Calculated properties

formula, case, functional, remark, 0 K thermochemical threshold energy [eV]
gas-phase dissociative ionization e⁻ + SnH2(NMe2) → SnH(NMe2)⁺ + H + 2 e⁻, -, B2GP-PLYP-D3(BJ)//ωB97X-D3(BJ), not checked against measurements, 9.12
gas-phase negative ion formation via e⁻ + W(O)H2 → W(O)H + H⁻, -, B2GP-PLYP-D3(BJ)//ωB97X-D3(BJ), not checked against measurements, 2.78
gas-phase dissociative ionization e⁻ + TiCl3(NMe2) → TiCl2(NMe2)⁺ + Cl + 2 e⁻, -, r²SCAN-D4//ωB97X-D3(BJ), not checked against measurements, 11.75
electron-induced loss of a singly charged bromine cation from gas-phase CFBr2 leaving neutral CFBr and 2 free electrons, -, ωB97M-V//ωB97X-D3(BJ), not checked against measurements, 13.51
gas-phase negative ion formation via e⁻ + HCOOH → HOCO + H⁻, parent molecule: formic acid, ωB97M-V//ωB97X-D3(BJ), not checked against measurements, 3.48
gas-phase dissociative ionization e⁻ + InMe(NMe3) → InMe⁺ + NMe3 + 2 e⁻, -, ωB97M-V//ωB97X-D3(BJ), not checked against measurements, 7.87
the gas-phase dissociative ionization e⁻ + InCl(OH)2 → In(OH)2 + Cl⁺ + 2 e⁻, -, ωB97M-V//ωB97X-D3(BJ), not checked against measurements, 16.78
the gas-phase dissociative ionization e⁻ + SiH2(vinyl) → SiH(vinyl) + H⁺ + 2 e⁻, -, r²SCAN-D4//ωB97X-D3(BJ), not checked against measurements, 16.71
the gas-phase dissociative ionization e⁻ + SnMe3(NSi2H6) → SnMe3⁺ + NSi2H6 + 2 e⁻, -, r²SCAN-D4//ωB97X-D3(BJ), not checked against measurements, 9.88
"gas-phase ion-pair formation e⁻ + 1,3-C4H6 → C2H3⁺ + C2H3⁻ + e⁻", "parent molecule: 1,3-butadiene", CCSD(T)//ωB97X-D3(BJ), not checked against measurements, 12.86
"e + OsOF2 → F + OsOF+ + 2e (dissociative ionization, gas phase)", -, ωB97M-V//ωB97X-D3(BJ), not checked against measurements; a ground state's spin is unsure; spin-contaminated, 14.33
the gas-phase ion-pair formation e⁻ + Sb(OEt) → Sb⁻ + OEt⁺ (rearranged) + e⁻, -, B2GP-PLYP-D3(BJ)//ωB97X-D3(BJ), not checked against measurements, 7.84
gas-phase dissociative electron attachment e⁻ + Ga(tBu)2 → Ga(tBu) + tBu⁻, -, ωB97M-V//ωB97X-D3(BJ), not checked against measurements, 1.09
reaction HONO(g) + e⁻ → NO(g) + OH⁻(g), parent molecule: nitrous acid, CCSD(T)//ωB97X-D3(BJ), not checked against measurements, 0.23
gas-phase ion-pair formation e⁻ + CH2=CHCN → C2H3⁺ + CN⁻ + e⁻, parent molecule: acrylonitrile, ωB97M-V//ωB97X-D3(BJ), not checked against measurements, 10.18
dissociative electron attachment to gas-phase IrBr yielding Br⁻ and Ir, -, r²SCAN-D4//ωB97X-D3(BJ), not checked against measurements, -0.09
gas-phase electron-impact dissociative ionization TiH3(SH) + e⁻ → TiH3⁺ (rearranged) + SH + 2e⁻, -, PBE0-D3(BJ)//ωB97X-D3(BJ), not checked against measurements, 10.24
gas-phase dissociative electron attachment e⁻ + GeMe(SiH3) → Ge(SiH3) + CH3⁻, -, r²SCAN-D4//ωB97X-D3(BJ), not checked against measurements, 2.59
gas-phase ion-pair formation e⁻ + ZnCl(hfac) → ZnCl⁺ + hfac⁻ + e⁻, hfac: hexafluoroacetylacetonato, PBE0-D3(BJ)//ωB97X-D3(BJ), not checked against measurements, 9.15
the gas-phase dissociative electron attachment e⁻ + GeHMe2Cl → GeMe2Cl⁻ + H, -, PBE0-D3(BJ)//ωB97X-D3(BJ), not checked against measurements, 1.48
capture of a free electron by vapor-phase RuCl2(CO)4 with dissociation to RuCl2(CO)3⁻ + CO, -, B2GP-PLYP-D3(BJ)//ωB97X-D3(BJ), not checked against measurements, -1.69
gas-phase ion-pair formation e⁻ + AlMe2(CF3) → AlMe(CF3)⁺ (rearranged) + CH3⁻ + e⁻, -, PBE0-D3(BJ)//ωB97X-D3(BJ), not checked against measurements, 9.53
reaction InFBr2(g) + e⁻ → InFBr⁻(g) + Br(g), -, PBE0-D3(BJ)//ωB97X-D3(BJ), not checked against measurements, -0.06
gas-phase ion-pair formation e⁻ + Rh(C5Me5)(C2H4) → Rh(C5Me5)⁻ + C2H4⁺ + e⁻, -, r²SCAN-D4//ωB97X-D3(BJ), not checked against measurements, 11.70